Computed values

* elemental silicon, S–O complex (S_Si–Oᵢ), charge state +2, Cs symmetry: RPBE at r2SCAN's lattice average O–Si bond length (2 bonds of the defect O, 64-site supercell, single k-point) 1.634 Å
* β-trisilicon tetranitride, O–O complex (O_N–O_N), defect charge 0, C1 point symmetry: r²SCAN (remark: the structure may be metastable in r2SCAN) avg. O–Si separation (2 Si neighbours, O of the defect nearer to its closest Si) 1.618 Å, ⟨d(O–Si)⟩ (2 neighbors, defect O with the larger minimum O–Si distance) 1.642 Å, total spin moment m_spin 0 μB
* 4H-carborundum, O–O complex (O_C–O_C), 4H, q = 0, C1 defect symmetry: RPBE at r2SCAN's lattice avg. O–Si separation (2 Si neighbours, O of the defect nearer to its closest Si) 1.708 Å, ⟨d(O–Si)⟩ (2 neighbors, defect O with the larger minimum O–Si distance) 1.813 Å